Computed values

Ag₂Pd₃Sn (001) surface (space group P2/m, monoclinic), 20.8 Å thick | r²SCAN+SOC (remark: doubtful: it includes the strain energy of another functional's geometry) | surface energy γ: 1.01 J m-2
Co₈FeNi₃ (101̄0) surface (space group P3̄1m, trigonal), 11.1 Å thick | HSE06 (remark: doubtful: it includes the strain energy of another functional's geometry) | surface energy γ: 1.74 J m-2
MgPd₄Sn₂ (0001) surface (space group R3̄m, rhombohedral), 7.2 Å thick | HISS (remark: doubtful: it includes the strain energy of another functional's geometry) | surface energy γ: 0.63 J m-2
BiCdCl₆K (112̄0) surface (space group P312, trigonal), 3.5 Å thick | PBEsol | surface energy γ: 0.20 J m-2
Co2Ni3 (space group I4/mmm), (101) surface, 9.7 Å film | EAM (force field) | surface energy γ: 2.98 J m-2
Mn3Fe4Co2Ni (space group Pmmm), (110) surface, 8.0 Å film | PET-OMat-S (machine-learned potential) | surface energy γ: 2.14 J m-2
Ru₆Sc₅Zr (001) surface (space group Immm, orthorhombic), 6.7 Å thick | PBEsol | surface energy γ: 2.17 J m-2
BaCaGe (100) surface (space group Pnma, orthorhombic), 17.0 Å thick | r2SCAN | surface energy γ: 0.91 J m-2
CuGaIrZn (100) surface (space group I4̄m2, tetragonal), 3.8 Å thick | r²SCAN+SOC | surface energy γ: 1.41 J m-2
Co₄FeNi₇ (001) surface (space group P1̄, triclinic), 18.0 Å thick | HSE03 (remark: doubtful: it includes the strain energy of another functional's geometry) | surface energy γ: 1.61 J m-2
Ag2S3 (space group Fdd2), (100) surface, 6.0 Å film | PBEsol | surface energy γ: 0.41 J m-2
CrPdP (space group P-62m), (10-10) surface, 16.4 Å film | PBEsol | surface energy γ: 1.54 J m-2